DFT results

La2NiZnO6 (R-3), +3% uniaxial strain parallel to [0001] by PBEsol (remark: doubtful) → mean electronic relative permittivity 10.08, long-wavelength refractive index (mean over directions) 3.175
BaSb2O6 (P-31m), (0001)-plane biaxial strain: -0.8% by PBEsol → energy relative to the unstrained cell 1.649 meV/atom, mean in-plane stress, positive in tension -2.016 GPa
rhombohedral perovskite BiAlO3, +3.6% [0001]/[1-100] shear strain by HSE06@PBE → computed smallest direct gap 3.996 eV
Be3GaPBi2 (P-6m2), at the lattice parameters of Be3InPBi2 by PBE → mean distance to the nearest neighbour 2.480 Å, mean distance from the Ga site to its 12 nearest neighbours 3.660 Å